{"formula": "Bi3Mn3O11", "sg": "Pn-3", "case": "(100) surface", "xc": "r2SCAN", "remark": "perhaps lowered by a distortion", "surface energy per unit area [J/m²]": 1.0}
{"formula": "Na3AgAl4O8", "sg": "P-4", "case": "(110) surface", "xc": "r2SCAN", "surface energy per unit area [J/m²]": 1.6}
{"formula": "BeGa₂SiN₄(210) surface", "sg": "#33", "xc": "r2SCAN", "surface energy per unit area [J/m²]": 1.9}
{"formula": "Hg₂NbVO₆(102) surface", "sg": "#1", "xc": "r²SCAN+rVV10", "surface energy per unit area [J/m²]": 0.9}
{"formula": "BaSr₂Mg₂Cu₂P₄(11-21) surface", "sg": "#147", "xc": "r2SCAN", "surface energy per unit area [J/m²]": 0.7}
{"formula": "K2Sn2S5", "sg": "C2/c", "case": "(110) surface", "xc": "r2SCAN", "surface energy per unit area [J/m²]": 0.2}
{"formula": "YCuSe₂(011) surface", "sg": "#62", "xc": "r2SCAN", "surface energy per unit area [J/m²]": 0.5}
{"formula": "RuNbO4", "sg": "P21/c", "case": "(010) surface", "xc": "r2SCAN", "surface energy per unit area [J/m²]": 1.4}
{"formula": "ZrCu₄Zn(210) surface", "sg": "#216", "xc": "r2SCAN", "surface energy per unit area [J/m²]": 2.0}
{"formula": "CuFeS2", "sg": "I-42d", "case": "(001) surface", "xc": "r2SCAN", "remark": "may be polar", "surface energy per unit area [J/m²]": 0.8}
{"formula": "Nb₅MoTe₄(010) surface", "sg": "#65", "xc": "r²SCAN+rVV10", "surface energy per unit area [J/m²]": 0.2}
{"formula": "Co2Ta4Se13", "sg": "C2/m", "case": "(40-1) surface, no spin", "xc": "r²SCAN+rVV10", "surface energy per unit area [J/m²]": 0.3}
{"formula": "lanthanum aluminum oxide(121) surface", "sg": "#74", "xc": "r2SCAN", "surface energy per unit area [J/m²]": 1.5}
{"formula": "Cs2SnGeBr6", "sg": "R3", "case": "(10-17) surface", "xc": "r²SCAN+rVV10", "surface energy per unit area [J/m²]": 0.2}
{"formula": "GaIr₂O₆(110) surface", "sg": "#136", "xc": "r2SCAN", "surface energy per unit area [J/m²]": 1.5}
{"formula": "YGe₃(170) surface", "sg": "#63", "xc": "LDA", "surface energy per unit area [J/m²]": 1.1}
{"formula": "Ca₂LaYGa₂O₈(12-1) surface", "sg": "#11", "xc": "r2SCAN", "surface energy per unit area [J/m²]": 1.1}
{"formula": "Sr₄GeTe₂(001) surface", "sg": "#122", "xc": "r2SCAN", "surface energy per unit area [J/m²]": 0.6}
{"formula": "InSbTe3", "sg": "P321", "case": "(0001) surface", "xc": "r²SCAN+rVV10", "surface energy per unit area [J/m²]": 0.1}
{"formula": "BeIn₂O₄(111) surface", "sg": "#62", "xc": "r2SCAN", "remark": "may be polar", "surface energy per unit area [J/m²]": 1.5}
{"formula": "Li₂PtGa(110) surface", "sg": "#216", "xc": "r2SCAN", "surface energy per unit area [J/m²]": 1.0}
{"formula": "Co₅Ir₂(111) surface", "sg": "#12", "xc": "r2SCAN", "surface energy per unit area [J/m²]": 2.4}
{"formula": "BaCu₂P₄(115) surface", "sg": "#70", "xc": "r2SCAN", "surface energy per unit area [J/m²]": 0.6}
{"formula": "Mg₂Cd₃TeS₄(001) surface", "sg": "#119", "xc": "r²SCAN+rVV10", "surface energy per unit area [J/m²]": 0.6}